Calculated properties

formula & symmetry & system & method & remark & result \\
\hline
HfPd2Te6 & P-3m1 & I replacing Te (I_Te) (site 2 of 3), 1 in 24 & r2SCAN & - & density of states N(E) averaged over approximately EF ± 0.4 eV 0.454 states/eV per atom \\
Mo2ReSSe5 & Cm & 2D slab, 1 layer & r²SCAN+SOC & doubtful: it includes the strain energy of another functional's geometry & ΔHf -0.56 eV atom⁻¹ \\
HfZr4Ag & P4/mmm & - & PBEsol & - & ΔHf -0.04 eV atom⁻¹ \\
ordered Cs0.5Rb0.5BiS2 (100) & C2 & 19.6 Å film & mBEEF & doubtful: it includes the strain energy of another functional's geometry & surface energy per unit area 0.25 J m-2 \\